Sr7EuMg8O16 (Pm, #6) by r2SCAN -> compression modulus 112 GPa
La2Sb (I4/mmm) by r²SCAN+rVV10 -> compression modulus 56 GPa
CsCo3S4 (P6/mmm) by r2SCAN -> compression modulus 26 GPa
ScMg2Ni (Cmcm, #63) by r2SCAN -> compression modulus 60 GPa
ZnSc3GaAl2O10 (P2/m, #10) by r2SCAN -> compression modulus 191 GPa
CsPaAs2 (P63/mmc, #194) by r2SCAN -> compression modulus 41 GPa
CoBO3 (R-3c, #167) by r²SCAN+U -> compression modulus 241 GPa
NaInTe2 (I-42d, #122) by r²SCAN+rVV10 -> compression modulus 20 GPa
Ca5LaGe3 (Imm2, #44) by r2SCAN -> compression modulus 40 GPa
ZrTi5N6 (C2/m, #12) by r2SCAN -> compression modulus 284 GPa
SnB2O4 (R-3, #148) by r2SCAN -> compression modulus 13 GPa
lithium manganese(II) phosphate (I212121, #24) by r²SCAN+U -> compression modulus 84 GPa
CsBa2Pu2O6F (Cmcm, #63) by r²SCAN+rVV10 -> compression modulus 94 GPa
Sn2NbO4 (P42/m, #84) by r2SCAN -> compression modulus 69 GPa
TlHo3(AsO4)4 (Pmmn, #59) by r²SCAN+rVV10 -> compression modulus 147 GPa
Sc4SnO (C2/c, #15) by r2SCAN -> compression modulus 81 GPa
BaAuC8 (C2/m, #12) by r²SCAN+rVV10 -> compression modulus 117 GPa
Mg13Sb9 (R-3m) by r²SCAN+rVV10 -> compression modulus 27 GPa
Hg5In2Te8 (I-4m2, #119) by r²SCAN+rVV10 -> compression modulus 34 GPa
scandium dioxide (C2/m, #12) by r2SCAN -> compression modulus 191 GPa
Ag3AlO4 (P-43n, #218) by r2SCAN -> compression modulus 130 GPa
ScCoSi2 (Cmcm) by r2SCAN -> compression modulus 139 GPa
Mg2Ir6B (Fm-3m, #225) by r2SCAN -> compression modulus 253 GPa
FeTeSe (P212121, #19) by r2SCAN -> compression modulus 54 GPa
LuTiO3 (R-3, #148) by r2SCAN -> compression modulus 185 GPa
Ca13Pb2Ti15Tc2O48 (P1, #1) by r2SCAN -> compression modulus 163 GPa
BaSr2La9Cu6N12 (C2/m, #12) by r2SCAN -> compression modulus 100 GPa
SrTiSiO5 (C2/c) by r2SCAN -> compression modulus 140 GPa
NiZn10Si9P20 (I-4, #82) by r2SCAN -> compression modulus 92 GPa
Ba2BiGaO6 (Fm-3m) by r²SCAN+rVV10 -> compression modulus 143 GPa
Au2TeBr6 (R-3, #148) by r²SCAN+rVV10 -> compression modulus 22 GPa
NiPt2 (R-3m, #166) by r2SCAN -> compression modulus 232 GPa